DFT results

SnGe₃ (P4̄m2, tetragonal) was studied in SevenNet-l3i5 (machine-learned potential), where its shear modulus (VRH average) equals 18.68 GPa, its E_Hill equals 50.40 GPa, its stiffness matrix element C11 equals 81.78 GPa, its stiffness matrix element C12 equals 42.36 GPa, its stiffness matrix element C13 equals 43.94 GPa and its stiffness matrix element C33 equals 76.68 GPa.